First-principles data

At the DFT (PBEsol) level, La4NiPd3Zn2 in No. 8 shows a theoretical energy gap of 0.00 eV.
According to hybrid DFT (HSE06), MgIr4 in No. 87 has a theoretical energy gap of 0.00 eV.